{"formula": "initially bare W(110), then modified (added Cl: 14.2 per nm²)", "case": "recoil ejection of Cl from the surface, kick along the outward normal to the Cl atom, which has 1 Cl-W bond to the surface and is outermost, 0.85 nm² cell at 0 K", "xc": "r2SCAN", "length of its Cl-W bond to the surface (before the kick) [Å]": 2.27, "Bader charge of the kicked Cl (before the kick) [e]": -0.41, "mean Bader charge of the W bonded to it (before the kick) [e]": 1.96}